{"formula": "wurtzite AlN", "case": "vacancy on the N sublattice (V_N), most stable configuration of each charge state", "xc": "HSE06", "remark": "not checked against measurements", "algebraically smallest eigenvalue of P_ij, the elastic dipole tensor, in the 0 charge state (positive if the crystal expands) [eV]": -3.8, "P_2 (q = 0), elastic dipole tensor eigenvalue with P_1 ≤ P_2 ≤ P_3 (positive for expansion) [eV]": -2.4, "highest principal component of the elastic dipole tensor, P_max (charge state 0, positive for expansion of the host) [eV]": 5.1}
{"formula": "beta-Ga2O3", "sg": "C2/m", "case": "interstitial Fe, in the lowest form on its migration path", "xc": "HSE06", "remark": "a rival form or path lies close; the supercell may bias an open shell's anisotropy; not checked against measurements", "P_min (q = +3, E_F at VBM), lowest principal value of the elastic dipole tensor P_ij (P > 0 for expansion) [eV]": 14.3, "second-largest principal value of the elastic dipole tensor P_ij at q = +3 with the Fermi level at the valence band edge (positive sign for expansion) [eV]": 20.3, "largest elastic dipole eigenvalue at charge +3, Fermi energy at the valence-band maximum (positive if the lattice expands) [eV]": 22.2}
{"formula": "InGaZnO4", "sg": "P2/m", "case": "interstitial H next to interstitial O, with its cations ordered, in its lowest form at each charge", "xc": "DD-r2SCAN", "remark": "the pair may not be bound; the supercell may bias an open shell's anisotropy; not checked against measurements", "P_min (q = +2, E_F at VBM), lowest principal value of the elastic dipole tensor P_ij (P > 0 for expansion) [eV]": 11.0, "second-largest principal value of the elastic dipole tensor P_ij at q = +2 with the Fermi level at the valence band edge (positive sign for expansion) [eV]": 15.1, "largest elastic dipole eigenvalue at charge +2, Fermi energy at the valence-band maximum (positive if the lattice expands) [eV]": 38.5}
{"formula": "C", "sg": "Fd-3m", "case": "O on C's site, in its lowest form at each charge", "xc": "r²SCAN", "remark": "the spin is unsure", "algebraically smallest eigenvalue of P_ij, the elastic dipole tensor, in the 0 charge state (positive if the crystal expands) [eV]": -2.9, "P_2 (q = 0), elastic dipole tensor eigenvalue with P_1 ≤ P_2 ≤ P_3 (positive for expansion) [eV]": 17.7, "highest principal component of the elastic dipole tensor, P_max (charge state 0, positive for expansion of the host) [eV]": 21.3}
{"formula": "polar orthorhombic HfO2", "sg": "#29", "case": "Si atom occupying a Hf lattice site (Si_Hf), most stable configuration of each charge state", "xc": "r²SCAN", "remark": "not checked against measurements", "algebraically smallest eigenvalue of P_ij, the elastic dipole tensor, in the 0 charge state (positive if the crystal expands) [eV]": -12.8, "P_2 (q = 0), elastic dipole tensor eigenvalue with P_1 ≤ P_2 ≤ P_3 (positive for expansion) [eV]": -6.8, "highest principal component of the elastic dipole tensor, P_max (charge state 0, positive for expansion of the host) [eV]": 7.0}
{"formula": "cassiterite (SnO2)", "case": "interstitial Na (Na_i), in the lowest-energy configuration along its migration path", "xc": "r²SCAN", "remark": "not checked against measurements", "P_min (q = +1, E_F at VBM), lowest principal value of the elastic dipole tensor P_ij (P > 0 for expansion) [eV]": 4.1, "second-largest principal value of the elastic dipole tensor P_ij at q = +1 with the Fermi level at the valence band edge (positive sign for expansion) [eV]": 8.4, "largest elastic dipole eigenvalue at charge +1, Fermi energy at the valence-band maximum (positive if the lattice expands) [eV]": 15.0}
{"formula": "4H-SiC", "case": "Cr atom occupying a Si lattice site (Cr_Si), most stable configuration of each charge state", "xc": "DD-r2SCAN", "remark": "not checked against measurements", "P_min (q = +1, E_F at VBM), lowest principal value of the elastic dipole tensor P_ij (P > 0 for expansion) [eV]": -1.3, "second-largest principal value of the elastic dipole tensor P_ij at q = +1 with the Fermi level at the valence band edge (positive sign for expansion) [eV]": 2.7, "largest elastic dipole eigenvalue at charge +1, Fermi energy at the valence-band maximum (positive if the lattice expands) [eV]": 3.9}
{"formula": "diamond cubic Si", "sg": "#227", "case": "substitutional Cl (Cl_Si), most stable configuration of each charge state", "xc": "r²SCAN", "algebraically smallest eigenvalue of P_ij, the elastic dipole tensor, in the 0 charge state (positive if the crystal expands) [eV]": 5.5, "P_2 (q = 0), elastic dipole tensor eigenvalue with P_1 ≤ P_2 ≤ P_3 (positive for expansion) [eV]": 5.9, "highest principal component of the elastic dipole tensor, P_max (charge state 0, positive for expansion of the host) [eV]": 10.0}
{"formula": "wurtzite GaN", "sg": "#186", "case": "Be atom occupying a Ga lattice site (Be_Ga), most stable configuration of each charge state", "xc": "DD-r2SCAN", "remark": "not checked against measurements", "P_min (q = -1, E_F at VBM), lowest principal value of the elastic dipole tensor P_ij (P > 0 for expansion) [eV]": -9.6, "second-largest principal value of the elastic dipole tensor P_ij at q = -1 with the Fermi level at the valence band edge (positive sign for expansion) [eV]": -9.6, "largest elastic dipole eigenvalue at charge -1, Fermi energy at the valence-band maximum (positive if the lattice expands) [eV]": -6.6}
{"formula": "Ca1 F2", "sg": "#225", "case": "complex formed by interstitial H and a vacancy on the Ca sublattice (H_i–V_Ca), most stable configuration of each charge state", "xc": "r²SCAN", "remark": "not checked against measurements", "P_min (q = -1, E_F at VBM), lowest principal value of the elastic dipole tensor P_ij (P > 0 for expansion) [eV]": 2.8, "second-largest principal value of the elastic dipole tensor P_ij at q = -1 with the Fermi level at the valence band edge (positive sign for expansion) [eV]": 5.7, "largest elastic dipole eigenvalue at charge -1, Fermi energy at the valence-band maximum (positive if the lattice expands) [eV]": 6.1}
{"formula": "hexagonal La2O3", "sg": "P-3m1", "case": "Si on La's site next to a vacancy of O, in its lowest form at each charge", "xc": "HSE06", "remark": "not checked against measurements", "P_min (q = +3, E_F at VBM), lowest principal value of the elastic dipole tensor P_ij (P > 0 for expansion) [eV]": -11.1, "second-largest principal value of the elastic dipole tensor P_ij at q = +3 with the Fermi level at the valence band edge (positive sign for expansion) [eV]": -5.6, "largest elastic dipole eigenvalue at charge +3, Fermi energy at the valence-band maximum (positive if the lattice expands) [eV]": 8.7}
{"formula": "zinc-blende GaAs", "sg": "F-43m", "case": "As on Ga's site next to interstitial H, in its lowest form at each charge", "xc": "HSE06", "P_min (q = +1, E_F at VBM), lowest principal value of the elastic dipole tensor P_ij (P > 0 for expansion) [eV]": 2.8, "second-largest principal value of the elastic dipole tensor P_ij at q = +1 with the Fermi level at the valence band edge (positive sign for expansion) [eV]": 2.8, "largest elastic dipole eigenvalue at charge +1, Fermi energy at the valence-band maximum (positive if the lattice expands) [eV]": 10.3}
{"formula": "diamond-cubic Ge", "sg": "#227", "case": "interstitial Ni (Ni_i), most stable configuration of each charge state", "xc": "r²SCAN", "algebraically smallest eigenvalue of P_ij, the elastic dipole tensor, in the 0 charge state (positive if the crystal expands) [eV]": 2.4, "P_2 (q = 0), elastic dipole tensor eigenvalue with P_1 ≤ P_2 ≤ P_3 (positive for expansion) [eV]": 2.4, "highest principal component of the elastic dipole tensor, P_max (charge state 0, positive for expansion of the host) [eV]": 5.4}
{"formula": "alpha-Al2O3", "sg": "R-3c", "case": "N on O's site next to N on O's site, in its lowest form at each charge", "xc": "HSE06", "remark": "the supercell may bias an open shell's anisotropy; not checked against measurements", "P_min (q = +2, E_F at VBM), lowest principal value of the elastic dipole tensor P_ij (P > 0 for expansion) [eV]": 5.1, "second-largest principal value of the elastic dipole tensor P_ij at q = +2 with the Fermi level at the valence band edge (positive sign for expansion) [eV]": 10.5, "largest elastic dipole eigenvalue at charge +2, Fermi energy at the valence-band maximum (positive if the lattice expands) [eV]": 23.3}
{"formula": "α-quartz SiO2", "sg": "#154", "case": "complex formed by interstitial H and a C atom occupying a Si lattice site (H_i–C_Si), most stable configuration of each charge state", "xc": "HSE06", "remark": "not checked against measurements", "P_min (q = -1, E_F at VBM), lowest principal value of the elastic dipole tensor P_ij (P > 0 for expansion) [eV]": -7.0, "second-largest principal value of the elastic dipole tensor P_ij at q = -1 with the Fermi level at the valence band edge (positive sign for expansion) [eV]": -1.2, "largest elastic dipole eigenvalue at charge -1, Fermi energy at the valence-band maximum (positive if the lattice expands) [eV]": 6.7}
{"formula": "3C-GaP", "case": "native P interstitial (P_i), most stable configuration of each charge state", "xc": "r²SCAN", "remark": "not checked against measurements", "algebraically smallest eigenvalue of P_ij, the elastic dipole tensor, in the 0 charge state (positive if the crystal expands) [eV]": 5.4, "P_2 (q = 0), elastic dipole tensor eigenvalue with P_1 ≤ P_2 ≤ P_3 (positive for expansion) [eV]": 9.5, "highest principal component of the elastic dipole tensor, P_max (charge state 0, positive for expansion of the host) [eV]": 21.8}